Calculated properties

| Crystal | Symmetry | Case | Functional | Volume [Å³/atom] |
|---|---|---|---|---|
| monoclinic TiTaSe₄ | P2/m | - | r2SCAN+D3(BJ) | 22.0 |
| tetragonal AgTi₂ | I4/mmm | - | DFT-r2SCAN | 17.1 |
| monoclinic Zr₄MoHfN₆ | Pm | ε_[001] = +1.2%, uniaxial | DFT-r2SCAN | 11.7 |
| AmCl2 | P21/c | - | DFT-r2SCAN | 28.4 |